Q: What does PBE give for a (110)-cut slab of AlNi (around 10 angstroms thick, outermost aluminum swapped out for titanium)?
A: The computed VBM–CBM gap is 0.00 eV.

Q: What does rev-vdW-DF2 give for the (110) facet of RuCoNiGe<sub>6</sub> in Imm2, no. 44 (6.6 Å slab) (remark: doubtful: it includes the strain energy of another functional's geometry)?
A: The E<sub>surf</sub> is 0.87 J m⁻².

Q: What does PBE give for B substituting for Si (next to 1 Ge and 3 Si) in GeSi3 in Cmcm (1 in 24)?
A: The computed widest gap in the density of states around E<sub>F</sub> is 0.282 eV and the computed E<sub>LUMO</sub> − E<sub>HOMO</sub> is 0.000 eV.

Task: estimate the PBE result for the point defect Al<sub>Co</sub> in rutile CoF<sub>2</sub> (1/8 substitution).
Answer: average distance from the impurity site to the 6 nearest atoms 1.858 angstrom and volumetric strain based on volume per atom -0.848 %